DFT results

Q: What does AM05 give for a (100)-oriented SnCd3Se4 surface in I-42m, #121 (12.5 Å slab)?
A: The ionization energy is 5.2 eV.

Task: estimate the DFT (r2SCAN) result for a (11-20)-oriented IrBaGeO6 surface in P312, #149 (10.2 Å slab) (remark: not the ground state).
Answer: ionization energy 6.2 eV